First-principles data

r²SCAN with a full core hole predicts that an O atom (neighbours Ga at 1.85 Å (which has 5 O), In at 2.11 Å (6 O), In at 2.21 Å (7 O), In at 2.26 Å (5 O)) in amorphous ternary oxide containing indium and gallium in a mole ratio of 3 to 1 (defect-free, quenched sample 8, 1 eV broadening, energy scale calibrated to ZnO's measured peak) (remark: not checked against measurements; a learned potential made the glass) has a peak absorption cross section at the oxygen K edge (1st peak out of 3) of 1.14 Mb, an O K-edge XAS peak cross-section (peak 2 of 3) of 0.89 Mb and an absolute height of the 3rd of 3 oxygen K-edge absorption peaks of 0.66 Mb.
LAK with a full core hole on r²SCAN geometries predicts that an O atom (neighbours In at 2.13 Å (which has 5 O), In at 2.14 Å (6 O), In at 2.26 Å (5 O)) in amorphous In2O3 (a-In2O3) (defect-free, quenched sample 5, 1 eV broadening, energy scale calibrated to ZnO's measured peak) (remark: not checked against measurements; a learned potential made the glass) has a peak absorption cross section at the oxygen K edge (1st peak out of 3) of 0.87 Mb, an O K-edge XAS peak cross-section (peak 2 of 3) of 0.72 Mb and an absolute height of the 3rd of 3 oxygen K-edge absorption peaks of 0.39 Mb.
r²SCAN with a full core hole gives an O atom (of a hydroxyl; neighbours Ga at 1.95 Å (which has 5 O), Ga at 2.06 Å (5 O), In at 2.39 Å (6 O); H at 0.973 Å; 0.97 Å from the defect) at interstitial H (charge +1; as a hydroxyl; nearest metals Ga at 2.3 Å, Ga at 2.4 Å, In at 2.8 Å, Ga at 3.0 Å and Ga at 3.0 Å) in amorphous ternary oxide containing indium and gallium in a mole ratio of 1 to 2 (1 eV broadening, energy scale calibrated to ZnO's measured peak) (remark: not checked against measurements; a learned potential made the glass) a peak absorption cross section at the oxygen K edge (1st peak out of 2) of 1.57 Mb and an O K-edge XAS peak cross-section (peak 2 of 2) of 0.77 Mb.
LAK with a full core hole on r²SCAN geometries gives an O atom (neighbours Ga at 1.87 Å (which has 4 O), Zn at 1.90 Å (4 O), Zn at 2.03 Å (4 O); 3.64 Å from the defect) at an O vacancy (charge 0; the missing O was bonded to 1 Ga and 2 Zn; nearest metals Zn at 1.3 Å, Ga at 1.6 Å, Zn at 2.2 Å, Zn at 3.4 Å and Ga at 3.4 Å) in amorphous ternary oxide containing gallium and zinc in a mole ratio of 1 to 2 (1 eV broadening, energy scale calibrated to ZnO's measured peak) (remark: not checked against measurements; a learned potential made the glass) a peak absorption cross section at the oxygen K edge (1st peak out of 3) of 1.07 Mb, an O K-edge XAS peak cross-section (peak 2 of 3) of 0.90 Mb and an absolute height of the 3rd of 3 oxygen K-edge absorption peaks of 0.41 Mb.
r²SCAN with half a core hole predicts that an O atom (neighbours Ga at 1.84 Å (which has 4 O), Zn at 2.03 Å (4 O), In at 2.07 Å (5 O)) in In-Ga-Zn oxide (amorphous, 1:4:1 metal atomic ratio) (defect-free, quenched sample 6, 1 eV broadening, energy scale calibrated to ZnO's measured peak) (remark: not checked against measurements; a learned potential made the glass) has a peak absorption cross section at the oxygen K edge (1st peak out of 3) of 1.00 Mb, an O K-edge XAS peak cross-section (peak 2 of 3) of 0.93 Mb and an absolute height of the 3rd of 3 oxygen K-edge absorption peaks of 0.98 Mb.
r²SCAN with half a core hole gives an O atom (of a hydroxyl; neighbours Zn at 2.12 Å (which has 5 O), In at 2.18 Å (5 O), In at 2.34 Å (6 O); H at 0.987 Å; 0.99 Å from the defect) at interstitial H (charge +1; as a hydroxyl; nearest metals In at 2.5 Å, Zn at 2.5 Å, In at 2.6 Å, In at 2.8 Å and In at 3.0 Å) in In-Ga-Zn oxide (amorphous, 4:1:1 metal atomic ratio) (1 eV broadening, energy scale calibrated to ZnO's measured peak) (remark: not checked against measurements; a learned potential made the glass) a peak absorption cross section at the oxygen K edge (1st peak out of 2) of 0.89 Mb and an O K-edge XAS peak cross-section (peak 2 of 2) of 1.43 Mb.
r²SCAN with half a core hole gives an O atom (neighbours Ga at 1.81 Å (which has 4 O), In at 2.15 Å (6 O), In at 2.15 Å (6 O)) in amorphous ternary oxide containing indium and gallium in a mole ratio of 1 to 5 (defect-free, quenched sample 5, 1 eV broadening, energy scale calibrated to ZnO's measured peak) (remark: not checked against measurements; a learned potential made the glass) a peak absorption cross section at the oxygen K edge (1st peak out of 3) of 1.01 Mb, an O K-edge XAS peak cross-section (peak 2 of 3) of 0.95 Mb and an absolute height of the 3rd of 3 oxygen K-edge absorption peaks of 1.15 Mb.
r²SCAN with half a core hole gives an O atom (neighbours Ga at 1.85 Å (which has 4 O), Ga at 1.89 Å (5 O), Ga at 2.06 Å (6 O)) in amorphous ternary oxide containing gallium and zinc in a mole ratio of 5 to 1 (defect-free, quenched sample 6, 1 eV broadening, energy scale calibrated to ZnO's measured peak) (remark: not checked against measurements; a learned potential made the glass) a peak absorption cross section at the oxygen K edge (1st peak out of 4) of 1.10 Mb, an O K-edge XAS peak cross-section (peak 2 of 4) of 1.09 Mb, an absolute height of the 3rd of 4 oxygen K-edge absorption peaks of 0.77 Mb and a cross section at the 4th of 4 maxima in the O K-edge XANES of 0.72 Mb.
r²SCAN with half a core hole gives an O atom (neighbours Zn at 1.94 Å (which has 4 O), Zn at 1.94 Å (4 O), Zn at 1.98 Å (4 O), Zn at 2.05 Å (4 O)) in low-density amorphous InGaZnO4 (4.75 g/cm³) (defect-free, quenched sample 4, 1 eV broadening, energy scale calibrated to ZnO's measured peak) (remark: not checked against measurements; a learned potential made the glass) a peak absorption cross section at the oxygen K edge (1st peak out of 3) of 0.93 Mb, an O K-edge XAS peak cross-section (peak 2 of 3) of 1.05 Mb and an absolute height of the 3rd of 3 oxygen K-edge absorption peaks of 0.53 Mb.
r²SCAN with half a core hole predicts that an O atom (neighbours Zn at 1.94 Å (which has 4 O), Zn at 1.97 Å (3 O), Zn at 2.07 Å (4 O), Zn at 2.17 Å (5 O); 2.73 Å from the defect) at an O vacancy (charge +2; the missing O was bonded to 1 In and 3 Zn; nearest metals Zn at 2.0 Å, Zn at 2.2 Å, In at 2.4 Å, Zn at 2.7 Å and Zn at 3.3 Å) in amorphous ternary oxide containing indium and zinc in a mole ratio of 1 to 2 (1 eV broadening, energy scale calibrated to ZnO's measured peak) (remark: not checked against measurements; a learned potential made the glass; includes a lasting rearrangement of the glass) has a peak absorption cross section at the oxygen K edge (1st peak out of 3) of 0.96 Mb, an O K-edge XAS peak cross-section (peak 2 of 3) of 0.73 Mb and an absolute height of the 3rd of 3 oxygen K-edge absorption peaks of 0.90 Mb.
r²SCAN with a full core hole predicts that an O atom (neighbours Zn at 1.96 Å (which has 4 O), Zn at 1.97 Å (4 O), Zn at 2.02 Å (4 O), Zn at 2.07 Å (4 O)) in amorphous ternary oxide containing gallium and zinc in a mole ratio of 1 to 5 (defect-free, quenched sample 4, 1 eV broadening, energy scale calibrated to ZnO's measured peak) (remark: not checked against measurements; a learned potential made the glass) has a peak absorption cross section at the oxygen K edge (1st peak out of 2) of 1.14 Mb and an O K-edge XAS peak cross-section (peak 2 of 2) of 0.40 Mb.
r²SCAN with a full core hole predicts that an O atom (neighbours Ga at 1.84 Å (which has 4 O), Ga at 1.87 Å (5 O), Ga at 2.06 Å (5 O)) in amorphous Ga2O3 (a-Ga2O3) (defect-free, quenched sample 7, 1 eV broadening, energy scale calibrated to ZnO's measured peak) (remark: not checked against measurements; a learned potential made the glass) has a peak absorption cross section at the oxygen K edge (1st peak out of 3) of 0.85 Mb, an O K-edge XAS peak cross-section (peak 2 of 3) of 1.04 Mb and an absolute height of the 3rd of 3 oxygen K-edge absorption peaks of 1.02 Mb.
r²SCAN with a full core hole predicts that an O atom (neighbours Zn at 1.90 Å (which has 4 O), Zn at 1.91 Å (4 O), Zn at 1.93 Å (4 O)) in amorphous ternary oxide containing gallium and zinc in a mole ratio of 1 to 1 (defect-free, quenched sample 6, 1 eV broadening, energy scale calibrated to ZnO's measured peak) (remark: not checked against measurements; a learned potential made the glass) has a peak absorption cross section at the oxygen K edge (1st peak out of 5) of 1.02 Mb, an O K-edge XAS peak cross-section (peak 2 of 5) of 0.76 Mb, an absolute height of the 3rd of 5 oxygen K-edge absorption peaks of 0.62 Mb, a cross section at the 4th of 5 maxima in the O K-edge XANES of 0.58 Mb and a cross section at the 5th of 5 maxima in the O K-edge XANES of 0.37 Mb.
r²SCAN with a full core hole predicts that the mean spectrum of 64 random O atoms in In-Ga-Zn oxide (amorphous, 1:3:6 metal atomic ratio) (defect-free, 1 eV broadening, energy scale calibrated to ZnO's measured peak) (remark: not checked against measurements; a learned potential made the glass) has an absorption cross-section at the only O K-edge peak of 0.99 Mb.
LAK with a full core hole on r²SCAN geometries gives an O atom (neighbours Ga at 1.85 Å (which has 5 O), In at 2.08 Å (6 O), In at 2.15 Å (6 O)) in amorphous In-Ga-Zn oxide (In:Ga:Zn = 3:2:1) (defect-free, quenched sample 7, 1 eV broadening, energy scale calibrated to ZnO's measured peak) (remark: not checked against measurements; a learned potential made the glass) a peak absorption cross section at the oxygen K edge (1st peak out of 3) of 0.94 Mb, an O K-edge XAS peak cross-section (peak 2 of 3) of 0.87 Mb and an absolute height of the 3rd of 3 oxygen K-edge absorption peaks of 0.36 Mb.
r²SCAN with half a core hole predicts that an O atom (of a hydroxyl; neighbours Zn at 2.06 Å (which has 4 O), Zn at 2.07 Å (4 O), Zn at 2.12 Å (4 O); H at 0.972 Å; 0.97 Å from the defect) at interstitial H (charge +1; as a hydroxyl; nearest metals Zn at 2.3 Å, Zn at 2.4 Å, Zn at 2.5 Å, Zn at 2.8 Å and In at 3.3 Å) in amorphous ternary oxide containing indium and zinc in a mole ratio of 1 to 3 (1 eV broadening, energy scale calibrated to ZnO's measured peak) (remark: not checked against measurements; a learned potential made the glass; includes a lasting rearrangement of the glass) has a peak absorption cross section at the oxygen K edge (1st peak out of 3) of 0.97 Mb, an O K-edge XAS peak cross-section (peak 2 of 3) of 1.46 Mb and an absolute height of the 3rd of 3 oxygen K-edge absorption peaks of 0.58 Mb.
LAK with a full core hole on r²SCAN geometries gives the mean spectrum of 8 random O atoms in amorphous ternary oxide containing indium and zinc in a mole ratio of 1 to 5 (defect-free, quenched sample 5, 1 eV broadening, energy scale calibrated to ZnO's measured peak) (remark: not checked against measurements; a learned potential made the glass) a peak absorption cross section at the oxygen K edge (1st peak out of 2) of 0.92 Mb and an O K-edge XAS peak cross-section (peak 2 of 2) of 0.88 Mb.
LAK with a full core hole on r²SCAN geometries predicts that an O atom (neighbours Ga at 1.85 Å (which has 4 O), Ga at 1.94 Å (5 O), In at 2.20 Å (6 O)) in In-Ga-Zn oxide (amorphous, 1:2:1 metal atomic ratio) (defect-free, quenched sample 6, 1 eV broadening, energy scale calibrated to ZnO's measured peak) (remark: not checked against measurements; a learned potential made the glass) has a peak absorption cross section at the oxygen K edge (1st peak out of 4) of 1.28 Mb, an O K-edge XAS peak cross-section (peak 2 of 4) of 0.64 Mb, an absolute height of the 3rd of 4 oxygen K-edge absorption peaks of 0.59 Mb and a cross section at the 4th of 4 maxima in the O K-edge XANES of 0.47 Mb.
r²SCAN with half a core hole gives an O atom (neighbours In at 2.12 Å (which has 5 O), In at 2.19 Å (4 O), In at 2.33 Å (5 O), Zn at 2.37 Å (4 O); 2.43 Å from the defect) at an O vacancy (charge +2; the missing O was bonded to 3 In; nearest metals In at 2.3 Å, In at 2.5 Å, In at 2.8 Å, In at 3.2 Å and In at 3.2 Å) in amorphous ternary oxide containing indium and zinc in a mole ratio of 5 to 1 (1 eV broadening, energy scale calibrated to ZnO's measured peak) (remark: not checked against measurements; a learned potential made the glass) a peak absorption cross section at the oxygen K edge (1st peak out of 2) of 1.27 Mb and an O K-edge XAS peak cross-section (peak 2 of 2) of 0.48 Mb.
LAK with a full core hole on r²SCAN geometries gives an O atom (neighbours Ga at 1.88 Å (which has 5 O), Zn at 2.08 Å (4 O), Zn at 2.10 Å (5 O), In at 2.15 Å (5 O)) in In-Ga-Zn oxide (amorphous, 2:1:1 metal atomic ratio) (defect-free, quenched sample 7, 1 eV broadening, energy scale calibrated to ZnO's measured peak) (remark: not checked against measurements; a learned potential made the glass) a peak absorption cross section at the oxygen K edge (1st peak out of 3) of 0.98 Mb, an O K-edge XAS peak cross-section (peak 2 of 3) of 0.79 Mb and an absolute height of the 3rd of 3 oxygen K-edge absorption peaks of 0.55 Mb.
r²SCAN with a full core hole predicts that an O atom (neighbours Ga at 1.95 Å (which has 5 O), In at 2.13 Å (6 O), In at 2.16 Å (6 O), In at 2.22 Å (6 O)) in amorphous ternary oxide containing indium and gallium in a mole ratio of 2 to 1 (defect-free, quenched sample 7, 1 eV broadening, energy scale calibrated to ZnO's measured peak) (remark: not checked against measurements; a learned potential made the glass) has a peak absorption cross section at the oxygen K edge (1st peak out of 3) of 0.95 Mb, an O K-edge XAS peak cross-section (peak 2 of 3) of 0.75 Mb and an absolute height of the 3rd of 3 oxygen K-edge absorption peaks of 0.84 Mb.
r²SCAN with half a core hole predicts that an O atom (neighbours Ga at 1.88 Å (which has 4 O), Ga at 1.91 Å (5 O), In at 2.16 Å (5 O)) in amorphous ternary oxide containing indium and gallium in a mole ratio of 1 to 1 (defect-free, quenched sample 5, 1 eV broadening, energy scale calibrated to ZnO's measured peak) (remark: not checked against measurements; a learned potential made the glass) has a peak absorption cross section at the oxygen K edge (1st peak out of 2) of 1.16 Mb and an O K-edge XAS peak cross-section (peak 2 of 2) of 0.73 Mb.
LAK with a full core hole on r²SCAN geometries gives an O atom (neighbours In at 2.14 Å (which has 5 O), In at 2.16 Å (5 O), In at 2.30 Å (6 O), In at 2.33 Å (6 O)) in amorphous ternary oxide containing indium and zinc in a mole ratio of 2 to 1 (defect-free, quenched sample 7, 1 eV broadening, energy scale calibrated to ZnO's measured peak) (remark: not checked against measurements; a learned potential made the glass) a peak absorption cross section at the oxygen K edge (1st peak out of 2) of 1.11 Mb and an O K-edge XAS peak cross-section (peak 2 of 2) of 0.69 Mb.
r²SCAN with half a core hole predicts that the mean spectrum of 8 random O atoms in In-Ga-Zn oxide (amorphous, 3:1:1 metal atomic ratio) (defect-free, quenched sample 5, 1 eV broadening, energy scale calibrated to ZnO's measured peak) (remark: not checked against measurements; a learned potential made the glass) has a peak absorption cross section at the oxygen K edge (1st peak out of 2) of 0.96 Mb and an O K-edge XAS peak cross-section (peak 2 of 2) of 0.94 Mb.
r²SCAN with a full core hole predicts that an O atom (of a hydroxyl; neighbours Zn at 1.98 Å (which has 4 O), In at 2.17 Å (6 O), Zn at 2.19 Å (5 O); H at 1.013 Å; 1.01 Å from the defect) at interstitial H (charge +1; as a hydroxyl; nearest metals Zn at 2.4 Å, Zn at 2.5 Å, In at 2.5 Å, Ga at 2.7 Å and In at 2.7 Å) in In-Ga-Zn oxide (amorphous, 2:1:3 metal atomic ratio) (1 eV broadening, energy scale calibrated to ZnO's measured peak) (remark: not checked against measurements; a learned potential made the glass; includes a lasting rearrangement of the glass) has a peak absorption cross section at the oxygen K edge (1st peak out of 3) of 0.79 Mb, an O K-edge XAS peak cross-section (peak 2 of 3) of 0.94 Mb and an absolute height of the 3rd of 3 oxygen K-edge absorption peaks of 1.19 Mb.
LAK with a full core hole on r²SCAN geometries gives an O atom (neighbours Zn at 1.96 Å (which has 4 O), Zn at 2.04 Å (4 O), In at 2.15 Å (6 O), In at 2.15 Å (5 O)) in In-Ga-Zn oxide (amorphous, 1:1:2 metal atomic ratio) (defect-free, quenched sample 6, 1 eV broadening, energy scale calibrated to ZnO's measured peak) (remark: not checked against measurements; a learned potential made the glass) a peak absorption cross section at the oxygen K edge (1st peak out of 3) of 0.80 Mb, an O K-edge XAS peak cross-section (peak 2 of 3) of 0.92 Mb and an absolute height of the 3rd of 3 oxygen K-edge absorption peaks of 0.40 Mb.
r²SCAN with a full core hole predicts that an O atom (neighbours Ga at 1.86 Å (which has 4 O), Ga at 1.91 Å (4 O), Ga at 1.93 Å (4 O)) in In-Ga-Zn oxide (amorphous, 1:3:2 metal atomic ratio) (defect-free, quenched sample 5, 1 eV broadening, energy scale calibrated to ZnO's measured peak) (remark: not checked against measurements; a learned potential made the glass) has a peak absorption cross section at the oxygen K edge (1st peak out of 3) of 1.26 Mb, an O K-edge XAS peak cross-section (peak 2 of 3) of 1.11 Mb and an absolute height of the 3rd of 3 oxygen K-edge absorption peaks of 0.37 Mb.
r²SCAN with half a core hole gives an O atom (neighbours Ga at 1.89 Å (which has 5 O), Zn at 1.90 Å (4 O), Zn at 1.91 Å (5 O); 3.95 Å from the defect) at an O vacancy (charge 0; the missing O was bonded to 1 In and 3 Zn; nearest metals Zn at 1.5 Å, In at 1.9 Å, Zn at 2.3 Å, Zn at 2.5 Å and Zn at 3.7 Å) in amorphous In-Ga-Zn oxide (In:Ga:Zn = 2:1:2) (1 eV broadening, energy scale calibrated to ZnO's measured peak) (remark: not checked against measurements; a learned potential made the glass) a peak absorption cross section at the oxygen K edge (1st peak out of 5) of 1.07 Mb, an O K-edge XAS peak cross-section (peak 2 of 5) of 0.82 Mb, an absolute height of the 3rd of 5 oxygen K-edge absorption peaks of 0.69 Mb, a cross section at the 4th of 5 maxima in the O K-edge XANES of 0.67 Mb and a cross section at the 5th of 5 maxima in the O K-edge XANES of 0.48 Mb.
r²SCAN with half a core hole predicts that an O atom (neighbours Ga at 1.93 Å (which has 3 O), Zn at 2.06 Å (5 O), In at 2.11 Å (6 O), In at 2.30 Å (6 O); 3.07 Å from the defect) at an O vacancy (charge 0; the missing O was bonded to 1 In, 1 Ga and 1 Zn; nearest metals Ga at 1.7 Å, Zn at 1.9 Å, In at 2.4 Å, Zn at 3.0 Å and Zn at 3.5 Å) in In-Ga-Zn oxide (amorphous, 4:2:3 metal atomic ratio) (1 eV broadening, energy scale calibrated to ZnO's measured peak) (remark: not checked against measurements; a learned potential made the glass) has a peak absorption cross section at the oxygen K edge (1st peak out of 2) of 1.05 Mb and an O K-edge XAS peak cross-section (peak 2 of 2) of 1.03 Mb.